- PrNiIn4 (space group Cmcm): r2SCAN unscreened Drude plasma energy 4.13 eV, minimum unscreened ħω_p over polarizations 3.18 eV, energy of the lowest plasmon mode 12.14 eV, negative of the ratio of the real to the imaginary part of the permittivity at 633 nm 0.09, solar absorptivity of the opaque material 36 %, fraction of daylight transmitted by a 10-nm-thick film 17 %
- BaDyFe4O7 (space group P1): r2SCAN+U mean net atomic charge of Ba from Bader analysis 1.58 e, mean net atomic charge of Dy from Bader analysis 2.21 e, mean net atomic charge of Fe from Bader analysis 1.45 e, mean net atomic charge of O from Bader analysis -1.37 e
- CaFeCoSi2 (space group I-4m2): r2SCAN + SOC magnetocrystalline anisotropy coefficient 0.28 MJ/m³, magneto-crystalline anisotropy energy E_MCA 0.13 meV per magnetic atom
- K3NaCr2Cl9 (space group P-3m1): r2SCAN+U+rVV10 mean atomic volume 24.4 Å³ per atom
- SrGaS3 (space group P-1): r2SCAN ΔE(VB1–VB2) 0.45 eV
- Co2CrGa (space group P4/mmm): r2SCAN net magnetic moment μ 0.85 μ_B/atom [measured: Co2CrGa (Fm-3m): saturation moment per atom = 0.752 μB (at 4.2 or 5 K)]
- AcCu2GeSi (space group I4mm): r2SCAN Fermi-level density of states g(EF) in the presence of SOC 0.29 per eV per atom
- Pd12Pt6Sn (space group R-3): r2SCAN ⟨V_Bader⟩(Pd) 14.6 Å^3, ⟨V_Bader⟩(Pt) 16.6 Å^3, ⟨V_Bader⟩(Sn) 14.6 Å^3
- Ca2GaSnN (space group P21/m): r2SCAN intraband plasma frequency 1.16 eV, Fermi-surface rms average of vF 3.40 ×10⁵ m/s, product of resistivity and mean free path 152 ×10⁻¹⁶ Ω m², minimum plasma frequency 0.56 eV, ωp,max 1.77 eV, ρλ along the most favorable axis 80.0 ×10⁻¹⁶ Ω m²
- C9H15GdO12 (space group Cc): r2SCAN+rVV10 net magnetic moment μ 0.19 μ_B/atom
- SnV3Cl8 (space group R-3m): r2SCAN+U+rVV10 formation energy per atom -1.44 eV per atom
- Ca3PtGa3Si2 (space group P-62m): r2SCAN intraband plasma frequency 3.42 eV, Fermi-surface rms average of vF 5.73 ×10⁵ m/s, product of resistivity and mean free path 26.1 ×10⁻¹⁶ Ω m², minimum plasma frequency 2.88 eV, ωp,max 3.66 eV, ρλ along the most favorable axis 23.6 ×10⁻¹⁶ Ω m²